| formula | system | method | remark | lower bound on the transition state's imaginary frequency [cm-1] |
|---|---|---|---|---|
| Si₀.₅Ge₀.₅(100)(2×1) with two H per dimer (one on each atom) | etch step (*Ge)2(*GeH)SiF + HF(g) + H2O(g) → (*Ge)(*GeH)SiF2 + *GeH + H2O(g) (HF breaking the Si-Ge back bond, with H2O as the proton's relay), cleavage of the 2.39 Å bond of the Si initially coordinated by F at 1.61 Å and Ge at 2.38, 2.39 and 2.45 Å, cell area 1.22 nm² | r2SCAN+rVV10 | one random arrangement of the alloy; the saddle covers only a later part of the step; so low a frequency is only rough | 82 |
| hydroxylated m-ZrO₂(-111), 2.3 terminal OH, 2.3 bridging OH and 2.3 H₂O nm⁻² | etch step *Zr + *OH + HF(g) + HF(g) → *Zr-F + HF(g) + H2O(g) (HF turning OH into H2O, with a second HF as the proton's relay), 1.33 nm² supercell | r2SCAN+rVV10 | the saddle covers only a later part of the step; so low a frequency is only rough | 77 |